{"formula": "AgBiO2", "sg": "R-3m", "xc": "PBE", "atomic volume [Å3/atom]": 19}
{"formula": "SrCaCr₂O₄", "sg": "I4/mmm, #139", "xc": "PBE", "remark": "not the ground state", "net magnetic moment μ [Bohr magnetons per atom]": 0.7}
{"formula": "TiSiO₄", "sg": "P6₃mc, #186", "xc": "MS2", "remark": "doubtful: it includes the strain energy of another functional's geometry", "enthalpy of formation [eV per atom]": -3.0}
{"formula": "M'-type YTaO₄", "case": "+2.4% isotropic strain within the (010) plane", "xc": "PBEsol", "E(ε) − E(0) [meV atom⁻¹]": 13.75, "mean in-plane stress σ∥ (positive = tensile) [GPa]": 7.444}